r2SCAN+U predicts that CoIn2SnO6 (R3) has a mean Co spin magnetic moment including the spin polarization it induces of 3 μB.
r2SCAN+rVV10 predicts that the barium gold zirconium telluride Ba2AuZrTe5 (Cmc21, orthorhombic) has a dNN(Au–Te) of 2.72 Å, a dNN(Zr–Te) of 2.93 Å and a dNN(Ba–Te) of 3.39 Å.
r2SCAN shifted to the HSE06 gap gives the aluminum vanadium oxide AlVO4 (Pnc2, orthorhombic) a direct optical absorption onset E_onset at 1 μm⁻¹ of 3.34 eV, a calculated energy difference ΔE (absorption onset minus band gap) of 0.08 eV, a direct optical absorption onset E_onset at 10 μm⁻¹ of 3.43 eV, an absorption coefficient at 589 nm from direct transitions of 0.00 per μm and an ideal PCE at 0.5 μm absorber thickness (direct transitions only) of 2.0 %.
DFT (r2SCAN) gives Nb6WMo5 intermetallic (Immm, orthorhombic) a single-crystal elastic constant C11 of 326 GPa, a single-crystal elastic constant C12 of 149 GPa, a single-crystal elastic constant C13 of 212 GPa, a single-crystal elastic constant C22 of 393 GPa, a single-crystal elastic constant C23 of 148 GPa and a single-crystal elastic constant C33 of 326 GPa.